First-principles data

Q: What does r2SCAN meta-GGA give for H solutes at the symmetric Σ3 (111)[1-10] tilt boundary in bcc Mo (interstitial solute, 1.45×10¹⁴ atoms/cm²)?
A: The shortest H–Mo interatomic distance is 2.02 angstrom, the Bader-analysis charge state of the hydrogen solute (negative = electrons gained) is -0.45 e and the change in grain boundary normal expansion with respect to the clean boundary is 0.04 angstrom.